| formula | case | functional | remark | segregation energy from the film's middle (negative if favorable) [eV per Sn] |
|---|---|---|---|---|
| a free-standing (101) film of 6 cation layers cut from tetragonal (P42/nmc) ZrO2 | indexed on a 3.6 × 3.6 × 5.2 Å cell, bare, doped with 1 Sn for Zr per 45 Å² cell, dopants in the second cation layer | LDA on r²SCAN+rVV10 geometries | the same calculation in r2SCAN+rVV10 missed its lab check | -0.033 |